First-principles data

A Ga_Si center in Co2AlSi in Fm-3m (substitution level 1/8) was studied in r2SCAN, where its substitutional energy equals 0.63 eV.
Within rev-vdW-DF2, a Ti_Ta center (next to 4 As and 2 P) in Ta3Nb3AsP5 in P1 (substitution level 1/12) (remark: doubtful: it includes the strain energy of another functional's geometry) is found to have a substitutional energy of -0.51 eV.
A F_O center (4-fold site) in Y2Zr2O7 in C2/m (substitution level 1/21) was studied in r2SCAN, where its substitutional energy equals 1.76 eV.
Within PBEsol, Cr substituting for B (7-fold site) in α-B in R-3m (1 in 48) is found to have a substitutional energy of 1.94 eV.
Within r2SCAN+D3(BJ), a Te_I center (next to 1 Bi, 4 I, 4 O and 4 Y) in a sheet of YBiO2I2 (substitution level 1/8) is found to have a substitutional energy of 2.39 eV.
Within OFR2, Sr substituting for La in LaAgIn5 in P4/mmm (1 in 4) is found to have a substitutional energy of 0.80 eV.
Within r2SCAN, a Sb_Te center (next to 2 Pb and 4 Sn) in PbSn3Te4 in Cmmm (substitution level 1/16) is found to have a substitutional energy of 0.92 eV.
An Al_Ge center (next to 1 Si and 3 Sn) in Sn7Ge2Si5 in R3m (substitution level 1/6) was studied in r2SCAN, where its substitutional energy equals 0.33 eV.
Within HSE06, a Se_Te center (site 1 of 2) in mitrofanovite Pt3Te4 in R-3m (substitution level 1/16) (remark: doubtful: it includes the strain energy of another functional's geometry) is found to have a substitutional energy of 0.19 eV.
An I_Po center in ThOPo in P4/nmm (substitution level 1/8) was studied in PBEsol, where its substitutional energy equals -0.41 eV.
Within PET-OMAD-S (machine-learned potential), a P_S center (site 3 of 3) in MgCd3S3Se in Pm (substitution level 1/12) is found to have a substitutional energy of 2.13 eV.
Within HSE06, a Li_Pd center in LaPt4Pd in P-6m2 (substitution level 1/6) is found to have a substitutional energy of -0.49 eV.
An As_Si center in Pd2Si in Fm-3m (substitution level 1/8) was studied in r2SCAN, where its substitutional energy equals 0.97 eV.
A Na_Al center in NiAs-type AlAs (substitution level 1/18) was studied in PBEsol, where its substitutional energy equals 1.04 eV.
A Sn_In center in a sheet of InS (substitution level 1/18) was studied in PBEsol+D3(BJ) (remark: doubtful: it includes the strain energy of another functional's geometry), where its substitutional energy equals 1.29 eV.
Within PBEsol, an Os_Rh center in BaRhSbO6 in P312 (substitution level 1/6) is found to have a substitutional energy of -2.07 eV.
A Bi_W center in Nb3WMo4 in P4/mmm (substitution level 1/4) was studied in optB88-vdW (remark: doubtful: it includes the strain energy of another functional's geometry), where its substitutional energy equals 3.49 eV.
A Cr_Al center in L10 TiAl (substitution level 1/16) was studied in BEEF-vdW (remark: doubtful: it includes the strain energy of another functional's geometry), where its substitutional energy equals 1.07 eV.
A Sn_In center (4-fold site) in Ba2Mg4In3Ga in C222 (substitution level 1/9) was studied in PBEsol, where its substitutional energy equals -0.49 eV.
Zn substituting for Al in BaSrPdAl in R3m (1 in 7) was studied in r2SCAN, where its substitutional energy equals 0.05 eV.
Within HSE06, Cu substituting for Si in tetragonal SiS2 in I-42d (1 in 8) (remark: doubtful: it includes the strain energy of another functional's geometry) is found to have a substitutional energy of 4.92 eV.
A Si_C center in Yb2CN2O2 in P-3m1 (substitution level 1/4) was studied in r2SCAN, where its substitutional energy equals 1.91 eV.
Within r2SCAN+rVV10, a Zr_Ti center (site 3 of 4) in WTi2C2Si in P3m1 (substitution level 1/16) (remark: doubtful: the cells may differ in a second way, such as a distortion that only some of them made, so their differences needn't come from the stated change) is found to have a substitutional energy of 0.26 eV.
Within PBEsol, Ge substituting for Ga in V6IrGa in Pm-3 (1 in 4) is found to have a substitutional energy of -0.47 eV.
Within LDA, a Sb_Sn center in Mn3GeSn2 in P6/mmm (substitution level 1/12) (remark: doubtful: it includes the strain energy of another functional's geometry) is found to have a substitutional energy of 0.07 eV.
Within OFR2, Ge substituting for Al (site 3 of 3) in NbIr4Al5 in P4/mmm (1 in 20) (remark: doubtful: it includes the strain energy of another functional's geometry) is found to have a substitutional energy of 2.50 eV.
A Ba_Cs center in CsHF in C2/m (substitution level 1/8) was studied in PET-OMat-S (machine-learned potential), where its substitutional energy equals -1.67 eV.
Sn substituting for Bi in SrZnBiF in P4/nmm (1 in 8) was studied in PBEsol, where its substitutional energy equals -0.04 eV.
A Si_Pd center in CsCl-type MnPd (substitution level 1/16) was studied in r2SCAN, where its substitutional energy equals 1.10 eV.
Within PBEsol, an Er_Mg center in normal spinel MgAl2O4 (substitution level 1/8) is found to have a substitutional energy of 1.15 eV.
Within PBEsol, a Sn_Al center (next to 6 Rh and 2 Ru) in RuRh5Al6 in Immm (substitution level 1/12) (remark: doubtful) is found to have a substitutional energy of 1.94 eV.
An Au_Cu center in chalcopyrite CuGaSe2 (substitution level 1/10) was studied in r2SCAN+rVV10 (remark: doubtful: it includes the strain energy of another functional's geometry), where its substitutional energy equals 0.92 eV.